Crystal; Symmetry; Theory; Result
calcium yttrium telluride (CaY3Te4); Pm-3m, no. 221; r2SCAN+rVV10; "density 5.76 g/cm³; energy above competing phases 38 meV/atom; cohesive energy 4.77 eV/atom; states at Fermi level 0.49 per eV per atom"
Ti2B2C; R-3m, no. 166; r²SCAN; resistivity at 300 K of a square wire 8 nm wide in r2SCAN 37.1 μΩ cm